Simulation summary

otherwise clean Si(001)-(2×1) surface, reaction CH2CH(CH3)2* → H* + CH2C(CH3)2(g) (β-hydride elimination; the group's β H atom goes to a surface Si atom that is two bonds from its site) at the two atoms of one dimer (Si-CH2CH(CH3)2 and Si-H), periodic surface cell, 2.36 nm²
functional: r2SCAN+rVV10
zero-point energy difference between transition state and initial state: -0.17 eV

low-cristobalite SiO2(101) carrying 4.9 single silanol (≡Si–OH) sites per nm², etch step (*NH)2(*O)SiF + H2O(g) → (*NH)2SiF(OH) + *OH (H2O breaking the Si-O back bond; NH in place of two of the site's O neighbours), supercell cross-section 1.63 nm²
functional: r2SCAN+rVV10
zero-point energy correction to the barrier relative to the adsorbed reactant: -0.08 eV
ZPE correction to the transition-state energy relative to the separated reactants: 0.02 eV
ΔZPE for reactant adsorption: 0.1 eV
ZPE correction to ΔE_rxn (product relative to separated reactants): 0.10 eV